{"formula": "Ba4Po3S", "sg": "Pm-3m", "xc": "HSE06 hybrid DFT", "theoretical direct band gap [eV]": 2.236}